| compound | symmetry | method | remark | result |
|---|---|---|---|---|
| LaTaN3 | P21/c | r2SCAN | - | energy given off on taking up solid Cu 0.00 eV per Cu atom; mass that the first step takes up as Cu 0.0 % |
| tetragonal Ti4MgN5 | I4/m | r2SCAN | - | energy given off on taking up solid Cu 0.00 eV per Cu atom; mass that the first step takes up as Cu 0.0 % |
| orthorhombic TiSc3N4 | Cmmm | r2SCAN | - | energy given off on taking up solid Cu 0.00 eV per Cu atom; mass that the first step takes up as Cu 0.0 % |
| Y5ZrN6 | C2/m | r2SCAN | - | energy given off on taking up solid Cu 0.00 eV per Cu atom; mass that the first step takes up as Cu 0.0 % |
| orthorhombic NiNbB3 | Cmcm | r2SCAN | the crystal is unstable | energy given off on taking up solid Cu 0.03 eV per Cu atom |